Calculated properties

* Bi2 I1 O4 Pr1 [P4/mmm], +0.5% uniaxial strain parallel to [100]: PBEsol magnetic moment per atom 0.23 μB per atom